## monoclinic SnZr2GeSi2N8 [#6]
LDA results
remark: doubtful: it includes the strain energy of another functional's geometry
formation energy referenced to the Pm phases of Sn3GeSi2N8 and Zr3GeSi2N8: -11.33 meV/atom